DFT results

Within vdW-DF2, Me3Ga on the clean (110) face of NiAl (coverage 1.08 per nm², reacted: split into GaC2H6 (on Ni) and CH3 (on Al and Ni), 1 Ga-C bond opened) is found to have a closest bonding distance of adsorbate Ga to surface Ni of 2.45 Å.